1. CH3C(CH3)CH3(a) → CH3C(CH2)CH3(a) + H(a) on RuAl(110)-Al/Ru: harmonic transition-state theory on rev-vdW-DF2 (remark: this method missed its lab check on barriers) log10 of the reverse rate constant in s⁻¹ at 300 °C, per site at unit coverages 5.3
2. H2O* dissociation to OH* + H* on C2H5/Ru(10-15) with 5.9 C2H5 species/nm², 1.35 nm² cell: harmonic transition-state theory on RPBE//rev-vdW-DF2 (remark: the layer rearranges into a lower form than its reference; the layer has a lower arrangement that the search missed; the search may have missed a lower arrangement of the layer) log10 of the reverse rate constant in s⁻¹ at 300 °C, per site at unit coverages 1.9
3. c-[C(CH2CH)CHCHCHCH]* + O* → c-[C(CH2C)CHCHCHCH]* + OH* on Ir(100): harmonic transition-state theory on optB88-vdW//rev-vdW-DF2 (remark: the same calculation in rev-vdW-DF2 missed its lab check on barriers) log10 of the reverse rate constant in s⁻¹ at 300 °C, per site at unit coverages 8.2
4. the reaction Al(EtCp)(CH3)2* → Al(CH3)2* + (EtCp)* on Al-terminated Ni2Al3(10-11): harmonic transition-state theory on RPBE//rev-vdW-DF2 log10 of the reverse rate constant in s⁻¹ at 300 °C, per site at unit coverages 4.5, log10 of the reaction probability per incident gas molecule at 300 °C -5.8
5. step Si3H8* → SiH3SiH2SiH2* + H* on Cp-precovered CoSi(100) (Co/Si termination, 1.9 Cp nm⁻²), 1.56 nm² cell: harmonic transition-state theory on rev-vdW-DF2 (remark: this method missed its lab check on clean surfaces' barriers; an adsorbate has partly split) log10 of the reverse rate constant in s⁻¹ at 300 °C, per site at unit coverages 7.0